Calculated properties

rev-vdW-DF2 run on W(110) (clean surface), ordered monolayer of the thiol C12H26S (R-SH → RS* + ½ H2, R = dodecyl), 4.04 molecules per nm², 2 per cell (remark: this kind of calculation missed its lab check; such tilts were far too large) finished: mean tilt of the tails from the surface normal = 46.5 degrees
r2SCAN+rVV10//rev-vdW-DF2 run on reaction Al(dmap)Cl2* → Al(dmap)Cl* + Cl* on Al-terminated θ-CuAl2(001), dmap: 1-dimethylamino-2-propoxide (remark: the same calculation in rev-vdW-DF2 missed its lab check) finished: activation barrier from the adsorbed reactant = 0.31 eV, energy of the transition state relative to the gas-phase reactant = -1.58 eV